{"compound": "C12H16N6Zn", "space_group": "Fddd, No. 70", "method": "r²SCAN + SOC", "spin-splitting energy ΔE (VB) [meV]": 0.00, "spin-splitting parameter α of the valence band [eV Å]": 0.00, "conduction band spin-splitting energy [meV]": 0.00, "conduction band spin splitting parameter α_c [eV Å]": 0.00}
{"compound": "Ag2Mo3Te3O16", "space_group": "C2", "method": "r²SCAN + SOC", "spin-splitting energy ΔE (VB) [meV]": 0.00, "spin-splitting parameter α of the valence band [eV Å]": 0.06, "conduction band spin-splitting energy [meV]": 10, "conduction band spin splitting parameter α_c [eV Å]": 0.11}
{"compound": "BOF", "space_group": "Cm", "method": "r²SCAN + SOC", "spin-splitting energy ΔE (VB) [meV]": 1, "conduction band spin-splitting energy [meV]": 0.00}
{"compound": "ZrP2Se6", "space_group": "P42/m", "method": "r²SCAN + SOC", "spin-splitting energy ΔE (VB) [meV]": 0.00, "spin-splitting parameter α of the valence band [eV Å]": 0.00, "conduction band spin-splitting energy [meV]": 0.00, "conduction band spin splitting parameter α_c [eV Å]": 0.00}